Formula, Case, Theory, Remark, Result
protonolysis reaction RhH(CO)4(g) + CH3CH2OH(g) → Rh(CH3CH2O)(CO)4(g) + H2(g), -, ωB97X-D3(BJ), -, 298 K reaction entropy at 1 bar -38.8 J/(mol K); ΔZPVE from reactants to products -21.6 kJ mol⁻¹
homogeneous gas-phase ligand exchange Sn(N(CH3)2)4 + SiH2Cl2 → Sn(N(CH3)2)3Cl + SiH2ClN(CH3)2, -, ωB97X-D3(BJ), -, 298 K reaction entropy at 1 bar 17.1 J/(mol K); ΔZPVE from reactants to products 3.6 kJ mol⁻¹
gas-phase protolysis Hf(N(CH3)2)4 + (CH3)2NNH2 → Hf(CH3N(CH3)NH)(N(CH3)2)3 + HN(CH3)2, -, ωB97X-D3(BJ), -, 298 K reaction entropy at 1 bar -17.1 J/(mol K); ΔZPVE from reactants to products 2.3 kJ mol⁻¹
gas-phase abstraction Al(CH3CH(CH3)O)(CH3)2 + H → Al(CH3CH(CH3)O)(CH2)(CH3) + H2, -, ωB97X-D3(BJ), -, 298 K reaction entropy at 1 bar 12.9 J/(mol K); ΔZPVE from reactants to products -6.7 kJ mol⁻¹
gas-phase protolysis Ti(N(CH3)2)3Cp + N2H4 → Ti(N(CH3)2)2(NH2NH)Cp + HN(CH3)2, -, ωB97X-D3(BJ), -, 298 K reaction entropy at 1 bar -13.8 J/(mol K); ΔZPVE from reactants to products 2.8 kJ mol⁻¹
abstraction reaction NH2 + Pt(acac)2 → NH3 + Pt(CH3C(O)CHC(CH2)O)(acac) (gas phase), acac: acetylacetonate, ωB97X-D3(BJ), -, 298 K reaction entropy at 1 bar 6.1 J/(mol K); ΔZPVE from reactants to products 4.9 kJ mol⁻¹
gas-phase ligand exchange Ti(CH3)CpCl2 + Al(CH3)3 → Ti(CH3)2CpCl + Al(CH3)2Cl, -, ωB97X-D3(BJ), -, 298 K reaction entropy at 1 bar 10.0 J/(mol K); ΔZPVE from reactants to products -1.3 kJ mol⁻¹
gas-phase reaction MoH2Cp2 + cyclo[CH2SiH2CH2SiH2] → MoH(CH2SiH2CH2SiH3)Cp2, second reactant: a molecular model of a carbosilane ring of two Si; surface modeled: a low-k organosilicate, ωB97X-D3(BJ), -, 298 K reaction entropy at 1 bar -158.1 J/(mol K); ΔZPVE from reactants to products 8.4 kJ mol⁻¹
protonolysis reaction SiH2F2(g) + H2(g) → SiH3F(g) + HF(g), -, ωB97X-D3(BJ), -, 298 K reaction entropy at 1 bar 19.0 J/(mol K); ΔZPVE from reactants to products 9.9 kJ mol⁻¹
protonolysis reaction TaBr3I2(g) + HI(g) → TaBr2I3(g) + HBr(g), -, ωB97X-D3(BJ), -, 298 K reaction entropy at 1 bar -10.7 J/(mol K); ΔZPVE from reactants to products 1.3 kJ mol⁻¹
gas-phase ligand exchange TiCpCl3 + AlH3 → TiHCl3 + AlH2Cp, -, ωB97X-D3(BJ), -, 298 K reaction entropy at 1 bar 28.4 J/(mol K); ΔZPVE from reactants to products -0.5 kJ mol⁻¹
protolytic cleavage of a ligand from ZrCl4 by (CH3)3CNH2 yielding Zr((CH3)3CNH)Cl3 and HCl in the gas phase, -, ωB97X-D3(BJ), -, 298 K reaction entropy at 1 bar -11.3 J/(mol K); ΔZPVE from reactants to products -14.0 kJ mol⁻¹
insertion TiI4(g) + SiHCl(g) → Ti(SiHClI)I3(g), -, ωB97X-D3(BJ), -, 298 K reaction entropy at 1 bar -151.0 J/(mol K); ΔZPVE from reactants to products 9.7 kJ mol⁻¹
the gas-phase ligand exchange Al(CH3CH(CH3)O)(CH3)2 + In(CH3)3 → Al(CH3)3 + In(CH3CH(CH3)O)(CH3)2, -, ωB97X-D3(BJ), -, 298 K reaction entropy at 1 bar -18.8 J/(mol K); ΔZPVE from reactants to products -1.2 kJ mol⁻¹
"Ta(CH3O)5 + NH2 → Ta(CH3O)4(HCHO) + NH3 (abstraction, gas phase)", -, ωB97X-D3(BJ), -, 298 K reaction entropy at 1 bar 5.3 J/(mol K); ΔZPVE from reactants to products 1.8 kJ mol⁻¹
protonolysis reaction SnCl2(g) + CH3CH2OH(g) → Sn(CH3CH2O)Cl(g) + HCl(g), -, ωB97X-D3(BJ), -, 298 K reaction entropy at 1 bar -19.1 J/(mol K); ΔZPVE from reactants to products -10.2 kJ mol⁻¹
protonolysis reaction TaClI4(g) + HCl(g) → TaCl2I3(g) + HI(g), -, ωB97X-D3(BJ), -, 298 K reaction entropy at 1 bar -0.2 J/(mol K); ΔZPVE from reactants to products -1.9 kJ mol⁻¹
gas-phase ligand-exchange reaction SiH2I2 + SiH(CH3)3 → SiH3I + SiI(CH3)3, -, ωB97X-D3(BJ), -, 298 K reaction entropy at 1 bar -4.8 J/(mol K); ΔZPVE from reactants to products -0.9 kJ mol⁻¹
gas-phase protolysis Sc(MeCp)3 + HCOOH → Sc(HCOO)(MeCp)2 + MeCpH, MeCpH: 1-methylcyclopentadiene, ωB97X-D3(BJ), -, 298 K reaction entropy at 1 bar 10.7 J/(mol K); ΔZPVE from reactants to products -1.1 kJ mol⁻¹
the gas-phase reaction Ag(iPr-amd) + H2O → Ag(OH) + HiPr-amd, "iPr-amd: N,N'-diisopropylacetamidinato", PBE0-D3(BJ), not checked against measurements, "entropy of reaction, ΔS_rxn (T = 298 K, P = 1 bar) 31 J/(mol K)"
gas-phase protolysis Ta((CH3)3CN)(N(CH3)2)3 + HI → Ta((CH3)3CN)(N(CH3)2)2I + HN(CH3)2, -, ωB97X-D3(BJ), -, 298 K reaction entropy at 1 bar 27.4 J/(mol K); ΔZPVE from reactants to products 17.7 kJ mol⁻¹
gas-phase protolysis Cu(P(CH3)3)(acac) + HCOOH → Cu(P(CH3)3)(HCOO) + Hacac, "Hacac: acetylacetone (enol), acac: acetylacetonate", ωB97X-D3(BJ), -, 298 K reaction entropy at 1 bar 21.4 J/(mol K); ΔZPVE from reactants to products 0.5 kJ mol⁻¹
the gas-phase ligand exchange Ni(acac)2 + SiH2I2 → Ni(acac)I + SiH2IOC(CH3)(CHC(CH3)(O)), acac: acetylacetonate, ωB97X-D3(BJ), a ground state's spin is unsure, 298 K reaction entropy at 1 bar 12.6 J/(mol K); ΔZPVE from reactants to products 3.7 kJ mol⁻¹
the gas-phase reaction WF6 + Si(NH2)(OSiH3)3 → W(NH2)F5 + SiF(OSiH3)3, second reactant: a molecular model of an amino group on oxide; surface modeled: silicon oxynitride, ωB97X-D3(BJ), -, 298 K reaction entropy at 1 bar 3.9 J/(mol K); ΔZPVE from reactants to products 2.2 kJ mol⁻¹